{"compound": "clean Si(111)-2×2 adatom surface", "system": "neutral Sb atom on Si's site, surface cell area 1.54 nm²", "method": "r2SCAN+rVV10", "mean length of the Sb atom's bonds to the host (in an adatom's place) [Å]": 2.77, "mean length of the Sb atom's bonds to the host (in the top atomic layer (a site that bears an adatom)) [Å]": 2.68, "mean length of the Sb atom's bonds to the host (in the top atomic layer (a threefold site)) [Å]": 2.58, "mean length of the Sb atom's bonds to the host (in the second atomic layer) [Å]": 2.60, "mean length of the Sb atom's bonds to the host (in the third atomic layer) [Å]": 2.59, "mean length of the Sb atom's bonds to the host (in the sixth atomic layer) [Å]": 2.56}